DFT results

hcp dysprosium | MS2 (remark: 4f moments left out) | μ_spin(Dy) 0.00 μ_B; vs observed: ordered moment 10 μB (hcp, for Dy, approximate)